## amorphous Ga-Zn oxide (Ga:Zn = 1:5), O atom (neighbours Ga at 1.85 Å (which has 4 O), Zn at 1.93 Å (4 O), Zn at 1.96 Å (4 O); 3.1 Å from the defect) at an O vacancy (charge 0; the missing O was bonded to 4 Zn; nearest metals Zn at 1.6 Å, Zn at 1.7 Å, Zn at 1.9 Å, Zn at 2.4 Å and Zn at 3.1 Å)
r²SCAN results
remark: such values missed their lab check; a learned potential made the glass
electric quadrupole coupling constant C_Q of the O-17 nucleus: 5.04 MHz
asymmetry parameter η of the electric field gradient tensor: 0.11

## Ga-Zn-O in the amorphous phase (Ga:Zn at. ratio 1:1), O atom (bonded to 2 Ga and 1 Zn; 2.89 Å from the defect) at an O vacancy (charge 0; the missing O was bonded to 1 Ga and 3 Zn; nearest metals Zn at 1.6 Å, Ga at 1.6 Å, Zn at 1.8 Å, Ga at 3.0 Å and Zn at 3.0 Å)
r²SCAN results
remark: such values missed their lab check; a learned potential made the glass
electric quadrupole coupling constant C_Q of the O-17 nucleus: 5.07 MHz
asymmetry parameter η of the electric field gradient tensor: 0.51

## amorphous In-Ga oxide (In:Ga = 1:5), O atom (bonded to 1 In and 2 Ga at 1.82 to 2.13 Å) (the highest in coupling of 3 such), defect-free, quenched sample 8
r²SCAN results
remark: such values missed their lab check; a learned potential made the glass
electric quadrupole coupling constant C_Q of the O-17 nucleus: 6.44 MHz
asymmetry parameter η of the electric field gradient tensor: 0.05

## In-Zn-O in the amorphous phase (In:Zn at. ratio 1:3), O atom (bonded to 1 In and 3 Zn; 2.81 Å from the defect) at an O vacancy with one H 4.1 Å away (charge -1; as H on metal; the missing O was bonded to 1 In and 3 Zn; the metals nearest to the vacant site are In at 1.4 Å, Zn at 1.8 Å, Zn at 2.1 Å, Zn at 2.7 Å and Zn at 3.3 Å)
r²SCAN results
remark: such values missed their lab check; a learned potential made the glass; it may ionize in a larger cell; metals trap two of the electrons, and in HSE06 such forms are almost never as stable as charge +1
electric quadrupole coupling constant C_Q of the O-17 nucleus: 3.17 MHz
asymmetry parameter η of the electric field gradient tensor: 0.35

## amorphous In-Ga-Zn-O (In:Ga:Zn = 10:1:1), O atom (bonded to 4 In; 3.82 Å from the defect) at an O vacancy holding one H (charge +1; as H on metal; the missing O was bonded to 2 In and 1 Ga; nearest metals Ga at 2.0 Å, In at 2.3 Å, In at 2.7 Å, Zn at 3.7 Å and Ga at 3.8 Å)
HSE06 on r²SCAN geometries results
remark: such values missed their lab check; a learned potential made the glass
electric quadrupole coupling constant C_Q of the O-17 nucleus: -2.88 MHz

## Ga-Zn-O in the amorphous phase (Ga:Zn at. ratio 1:2), O atom (bonded to 1 Ga and 2 Zn; 3.76 Å from the defect) at an O vacancy holding one H (charge +1; as H on metal; the missing O was bonded to 1 Ga and 2 Zn; nearest metals Ga at 1.7 Å, Zn at 1.9 Å, Zn at 3.3 Å, Zn at 3.3 Å and Ga at 3.3 Å)
HSE06 on r²SCAN geometries results
remark: such values missed their lab check; a learned potential made the glass
electric quadrupole coupling constant C_Q of the O-17 nucleus: 5.14 MHz

## amorphous In-Ga-Zn-O (In:Ga:Zn = 1:3:2), O atom (bonded to 2 Ga and 1 Zn; to 2 Ga and 2 Zn without the defect; 2.90 Å from the defect) at an O vacancy (charge +2; the missing O was bonded to 2 Ga and 1 Zn; nearest metals Ga at 1.9 Å, Zn at 2.6 Å, Ga at 2.6 Å, Ga at 3.3 Å and Zn at 3.4 Å)
r²SCAN results
remark: such values missed their lab check; a learned potential made the glass
electric quadrupole coupling constant C_Q of the O-17 nucleus: 5.11 MHz
asymmetry parameter η of the electric field gradient tensor: 0.37

## In-Ga-O in the amorphous phase (In:Ga at. ratio 2:1), O atom (bonded to 4 In; 3.42 Å from the defect) at an O vacancy (charge +2; the missing O was bonded to 3 In; nearest metals In at 2.2 Å, In at 2.3 Å, In at 2.5 Å, In at 3.4 Å and In at 3.4 Å)
LAK on r²SCAN geometries results
remark: such values missed their lab check; a learned potential made the glass
electric quadrupole coupling constant C_Q of the O-17 nucleus: -2.37 MHz

## non-crystalline Ga₂O₃, O atom (bonded to 3 Ga; 2.77 Å from the defect) at an O vacancy with one H 2.1 Å away (charge -1; as H on metal; the missing O was bonded to 3 Ga; the metals nearest to the vacant site are Ga at 1.4 Å, Ga at 1.6 Å, Ga at 2.2 Å, Ga at 3.2 Å and Ga at 3.6 Å)
LAK on r²SCAN geometries results
remark: such values missed their lab check; a learned potential made the glass; metals trap two of the electrons; the sign means little, as η is near 1
electric quadrupole coupling constant C_Q of the O-17 nucleus: -5.33 MHz

## amorphous In-Ga-Zn oxide (In:Ga:Zn = 4:1:1), O atom (bonded to 2 In and 1 Ga; 3.11 Å from the defect) at an O vacancy (charge +2; the missing O was bonded to 2 In and 1 Ga; nearest metals Ga at 2.2 Å, In at 2.3 Å, In at 2.4 Å, Zn at 3.0 Å and In at 3.0 Å)
HSE06 on r²SCAN geometries results
remark: such values missed their lab check; a learned potential made the glass; includes a lasting rearrangement of the glass
electric quadrupole coupling constant C_Q of the O-17 nucleus: 2.07 MHz

## In-Zn-O in the amorphous phase (In:Zn at. ratio 1:5), O atom (bonded to 1 In and 3 Zn; 2.75 Å from the defect) (the higher in coupling of 2 such) at an O vacancy holding two H (charge 0; as two H on metals; the missing O was bonded to 4 Zn; nearest metals Zn at 1.9 Å, Zn at 1.9 Å, Zn at 2.3 Å, Zn at 2.4 Å and Zn at 3.1 Å)
r²SCAN results
remark: such values missed their lab check; a learned potential made the glass
electric quadrupole coupling constant C_Q of the O-17 nucleus: 2.38 MHz
asymmetry parameter η of the electric field gradient tensor: 0.56

## amorphous In-Ga-Zn oxide (In:Ga:Zn = 1:3:6), O atom (bonded to 2 In and 2 Zn; 2.52 Å from the defect) at an O vacancy holding two H (charge 0; as two H on metals; the missing O was bonded to 1 Ga and 3 Zn; nearest metals Ga at 1.6 Å, Zn at 2.1 Å, Zn at 2.2 Å, Zn at 2.7 Å and Zn at 3.4 Å)
r²SCAN results
remark: such values missed their lab check; a learned potential made the glass
electric quadrupole coupling constant C_Q of the O-17 nucleus: -1.78 MHz
asymmetry parameter η of the electric field gradient tensor: 0.86